Calculated properties

AlH2Cp adsorbed on Al/Ir-terminated IrAl(110) by RPBE//rev-vdW-DF2 (remark: the same calculation in rev-vdW-DF2 missed its lab check; a bond is so stretched that an adsorbate may be little more than its pieces) -> formation energy (against AlH2Cp(g)) -2.56 eV, formation energy relative to Al(s), CH<sub>4</sub>(g) and H<sub>2</sub>(g) 4.60 eV
V_N near the SiO<sub>2</sub>/GaN interface on the polar faces of GaN, 1.3 Å into the GaN from interface 1, the Ga face, (0001), of GaN against SiO2, at a site bonded to 4 Ga, Fermi level at the VBM of GaN, against N2 molecules by HSE06 (remark: one site in one model; not checked against measurements) -> defect formation energy in charge state -2 10.35 eV, defect formation energy in charge state -3 14.57 eV
N_O defect in amorphous InGaZnO<sub>4</sub> with a low mass density of 5.24 g cm⁻³, in place of an O atom that was bonded to Ga at 1.81 and 1.86 Å and Zn at 2.00 Å, Fermi level at the bottom of the conduction band, with 1/2 N<sub>2</sub> and 1/2 O<sub>2</sub> as references by HSE06 (relaxed in HSE06) (remark: a learned potential made the glass; not checked against measurements, and a related check on crystals missed; one site in one model) -> formation energy in charge state 0 4.56 eV, formation energy in charge state -1 4.36 eV
CHCHCHCCHC/Rh(111) adsorption system by optB88-vdW//rev-vdW-DF2 (remark: the same calculation in rev-vdW-DF2 missed its lab check) -> formation energy ΔE<sub>f</sub> with respect to gaseous CH<sub>4</sub> and H<sub>2</sub> 6.13 eV
CHCC(C)CC adsorbed on Ru(10-11) by rev-vdW-DF2 (remark: this method missed its lab check) -> formation energy ΔE<sub>f</sub> with respect to gaseous CH<sub>4</sub> and H<sub>2</sub> 7.16 eV
single-atom H adsorbate on the mixed Al+Co termination of CoAl(110) by optB88-vdW//rev-vdW-DF2 (remark: the same calculation in rev-vdW-DF2 missed its lab check) -> H<sub>2</sub>(g)-referenced formation energy -0.68 eV
(H<sub>2</sub>)_i in a-InZnO (In:Zn = 1:1), averaged over sites bordering voids, Fermi level at the bottom of the conduction band, H<sub>2</sub> gas as reference by r²SCAN (remark: a learned potential made the glass; not checked against measurements) -> formation energy of intact H<sub>2</sub> in charge state 0 0.18 eV
SiCl<sub>2</sub>N(C(CH<sub>3</sub>)(NCH(CH<sub>3</sub>)<sub>2</sub>))(CH(CH<sub>3</sub>)<sub>2</sub>) adsorbed on the mixed Ni/Si termination of NiSi(111) by optB88-vdW//rev-vdW-DF2 (remark: the same calculation in rev-vdW-DF2 missed its lab check) -> E<sub>form</sub> relative to CH<sub>4</sub>, NH<sub>3</sub>, SiH<sub>4</sub>, HCl and H<sub>2</sub> gases 2.30 eV
F on O's site in amorphous In-Ga-Zn oxide (In:Ga:Zn = 1:1:2), at an O site originally bonded to Zn at 1.97 Å, In at 2.12 Å, In at 2.17 Å, In at 2.30 Å, Fermi level at the conduction band minimum, against ½F2 and ½O2 by r²SCAN (remark: a learned potential made the glass; not checked against measurements; one site in one model; includes a lasting rearrangement of the glass) -> formation energy in charge state -1 0.00 eV
adsorbed CH<sub>3</sub>C(CH<sub>3</sub>)N on Si-terminated TaSi<sub>2</sub>(10-12) by RPBE//rev-vdW-DF2 (remark: the same calculation in rev-vdW-DF2 missed its lab check) -> reaction energy to form it from the gases CH<sub>4</sub>, NH<sub>3</sub> and H<sub>2</sub> 2.60 eV
Ti(CH3NCH2)(N(CH3)2) adsorbed on Si/Ti-terminated C54-TiSi2(131) (axes a < b < c) by rev-vdW-DF2 (remark: this method missed its lab check) -> reaction energy to form it from solid titanium and gaseous CH<sub>4</sub>, NH<sub>3</sub> and H<sub>2</sub> 0.30 eV
CF<sub>3</sub>C(O)<sub>2</sub>CHC(CF<sub>3</sub>)O/Ir(111) adsorption system by optB88-vdW//rev-vdW-DF2 (remark: the same calculation in rev-vdW-DF2 missed its lab check) -> ΔE<sub>form</sub> (ref. H<sub>2</sub>O(g), CH<sub>4</sub>(g), HF(g), H<sub>2</sub>(g)) 8.83 eV
cyclo[C(CH2CH3)CH2CH2CHCH] adsorbed on Al-terminated RuAl(100) by rev-vdW-DF2 (remark: this method missed its lab check) -> formation energy ΔE<sub>f</sub> with respect to gaseous CH<sub>4</sub> and H<sub>2</sub> 5.25 eV
atomic P adsorbed on Co/Si-terminated CoSi2(110) by r2SCAN+rVV10//rev-vdW-DF2 (remark: the same calculation in rev-vdW-DF2 missed its lab check) -> formation energy ΔE<sub>f</sub> with respect to gaseous PH<sub>3</sub> and H<sub>2</sub> -1.25 eV
near-interface V_O in a HfO<sub>2</sub>/SiO<sub>2</sub>/Si(001) heterostructure, 2.1 Å into the amorphous SiO2 from interface 2, the first interface of SiO2 with HfO2, at a site bonded to 2 Si, Fermi level at the VBM of Si, against O2 molecules by r²SCAN (remark: one site in one model; includes a wider rearrangement of the stack; not converged with the cell's size; not checked against measurements) -> defect formation energy in charge state +1 6.22 eV
adsorbed Nb(CH<sub>3</sub>O) on Si-terminated NbSi<sub>2</sub>(10-12) by r2SCAN+rVV10//rev-vdW-DF2 (remark: the same calculation in rev-vdW-DF2 missed its lab check) -> reaction energy to form it from solid niobium and gaseous CH<sub>4</sub>, H<sub>2</sub>O and H<sub>2</sub> -0.62 eV
CHCHCHCHC/Mo(321) adsorption system by optB88-vdW//rev-vdW-DF2 (remark: the same calculation in rev-vdW-DF2 missed its lab check) -> formation energy ΔE<sub>f</sub> with respect to gaseous CH<sub>4</sub> and H<sub>2</sub> 3.31 eV
adsorbed SiH on Si-terminated NiSi<sub>2</sub>(111) by optB88-vdW//rev-vdW-DF2 (remark: the same calculation in rev-vdW-DF2 missed its lab check) -> formation energy ΔE<sub>f</sub> with respect to gaseous SiH<sub>4</sub> and H<sub>2</sub> -0.07 eV
F interstitial in an amorphous In-Zn mixed oxide (In:Zn = 1:5 by moles of metal), fluoride site in the -1 state, F bound to 3 Zn (1.99, 2.15, 2.15 Å), E<sub>F</sub> at the CB edge, vs. ½F<sub>2</sub> by r²SCAN (remark: a learned potential made the glass; not checked against measurements; one site in one model) -> formation energy in charge state -1 -2.71 eV
O vacancy near the amorphous HfO<sub>2</sub>/amorphous InGaZn<sub>4</sub>O<sub>7</sub> interface, distance to interface 2 = 2.0 Å, in a-InGaZn<sub>4</sub>O<sub>7</sub>, neighbors 1 × Ga, 1 × In, 2 × Zn, E<sub>F</sub> − E<sub>VBM</sub>(a-InGaZn<sub>4</sub>O<sub>7</sub>) = 0, μ from the O<sub>2</sub> molecule by HSE06 (remark: one site in one model; the defect moves or rebonds away from this site; includes a wider rearrangement of the stack; a lower structure may be missing; not checked against measurements) -> defect formation energy in charge state +2 -1.88 eV
near-interfacial H_i defect in an a-Al<sub>2</sub>O<sub>3</sub>/a-InGaZnO<sub>4</sub> stack, depth of 0.4 Å in amorphous InGaZnO<sub>4</sub> from interface 2, 1 O neighbor(s) in charge state +1, 1 In neighbor(s) in charge state -1, E<sub>F</sub> = E<sub>VBM</sub> of a-InGaZnO<sub>4</sub>, referenced to molecular H<sub>2</sub> by HISS (remark: one site in one model; its depth differs with its charge; not checked against measurements) -> defect formation energy in charge state -1 4.21 eV
N<sub>2</sub>_i molecule in a-In-Ga-Zn-O at an In:Ga:Zn atomic ratio of 3:2:1, adjacent to a void, where the charge 0 state is an N<sub>2</sub> molecule with no metal bound to either N, Fermi energy at the conduction band edge, relative to gaseous N<sub>2</sub> by r²SCAN (remark: a learned potential made the glass; not checked against measurements; without dispersion; one site in one model) -> formation energy in charge state 0 1.25 eV
Si on Hf's site near the interface of amorphous HfO2 on amorphous InGaZnO4, 2.5 Å into the amorphous HfO2 from interface 2, at a site bonded to 6 O, Fermi level at the VBM of amorphous InGaZnO4, against Si and hcp Hf by HISS (remark: one site in one model; includes a wider rearrangement of the stack; a hybrid's energy for a metal is a doubtful reference; not checked against measurements) -> defect formation energy in charge state +2 -1.59 eV, defect formation energy in charge state +1 0.99 eV, defect formation energy in charge state 0 2.26 eV
single F-for-O substitution in an amorphous oxide with cation composition In:Ga:Zn = 3:1:2, former O site (4 × In, originally 2.10, 2.18, 2.21, 2.27 Å), E<sub>F</sub> at CB edge, vs. 1/2 F<sub>2</sub> and 1/2 O<sub>2</sub> by HSE06 (remark: a learned potential made the glass; not checked against measurements; one site in one model; in a larger cell the conduction band may take its electrons; includes a lasting rearrangement of the glass) -> formation energy in charge state -1 1.45 eV